DFT results

## Pb5CdSe3Te3 (P3m1)
r²SCAN results
formation enthalpy: -0.57 eV/atom

## AlTe (Fmm2, no. 42)
rev-vdW-DF2 results
formation enthalpy: -0.38 eV/atom

## ZnCd2SeSTe (C2, no. 5)
r²SCAN results
formation enthalpy: -0.71 eV/atom

## ordered Mg0.6Zn0.4Se (I-4m2, no. 119)
LDA results
remark: doubtful: it includes the strain energy of another functional's geometry
formation enthalpy: -0.98 eV/atom

## Pt5Zn (C2/m)
r²SCAN+SOC results
remark: doubtful: it includes the strain energy of another functional's geometry
formation enthalpy: -0.22 eV/atom

## Ga3In3SeS2Te3 (P1, no. 1)
LDA results
remark: doubtful: it includes the strain energy of another functional's geometry
formation enthalpy: -0.35 eV/atom

## Mo2W3Ta2 (R-3m, no. 166)
PBEsol results
formation enthalpy: -0.13 eV/atom

## InGa3AsBi3 (Amm2, no. 38)
MACE-MPA-0 (machine-learned potential) results
formation enthalpy: -0.05 eV/atom